Simulation summary

Compound	Symmetry	Case	Functional	Result
rhombohedral Ta6Al7	No. 166	-3% axial strain in the [11-20] direction	DFT-r2SCAN	density of states within about 0.4 eV of the Fermi level 0.557 states/eV per atom; energy relative to the unstrained cell 13.44 meV/atom; uniaxial stress, positive in tension -9.234 GPa
GdCu2O4	I41/a	-	DFT-HSE06	density of states within about 0.4 eV of the Fermi level 0.126 states/eV per atom; spin polarisation near the Fermi level 100 %; largest spin moment on one atom 6.971 μB
orthorhombic VTaS4	No. 30	-	DFT-r2SCAN	density of states within about 0.4 eV of the Fermi level 0.647 states/eV per atom; energy relative to the P2/c order 1.466 meV/atom
tetragonal V2Mn4GeSi	No. 123	P4/mmm chemical order, 33% hetero-pairs	HISS	density of states within about 0.4 eV of the Fermi level 0.525 states/eV per atom